Calculated properties

first transition state in the aqueous oxidation of the Si-Ge bond of SiH(OH)2-GeH3 (a cluster model of SiGe) by H2O2 with F⁻, 3 further explicit waters, etchant at 1 mol/L, its parts already together, multistep oxidation; at this point: Si-F forms by ωB97M-V/SMD//B3LYP-D4 => Si-Ge Wiberg bond order (bond to the leaving group) 0.91, intrinsic atomic orbital charge on the central Si 1.26 e, intrinsic atomic orbital charge on the leaving Ge 0.15 e, Si-F Wiberg bond order (forming bond) 0.17
first activated complex formed as HF splits the silicon–germanium bond of Si(GeH$_{3}$)(OH)$_{2}$-GeH$_{3}$ (a cluster mimicking SiGe) in aqueous solution, 2 further explicit waters, etchant at 1 mol/L, associative path; at this point: Si-F forms and 2 H transfers by ωB97M-V/SMD//B3LYP-D4 => Si-Ge Wiberg bond order (bond to the leaving group) 0.90, intrinsic atomic orbital charge on the central Si 1.21 e, intrinsic atomic orbital charge on the leaving Ge 0.15 e, Si-F Wiberg bond order (forming bond) 0.34
intermediate in the aqueous oxidation of the Si-Ge bond of SiH2(OH)-GeH3 (a cluster model of SiGe) by H2O2 with HCl, 3 further explicit waters, etchant at 1 mol/L, its parts already together, multistep oxidation; at this point: adduct by ωB97M-V/SMD//B3LYP-D4 => Si-Ge Wiberg bond order (bond to the leaving group) 0.96, intrinsic atomic orbital charge on the central Si 0.83 e, intrinsic atomic orbital charge on the leaving Ge 0.18 e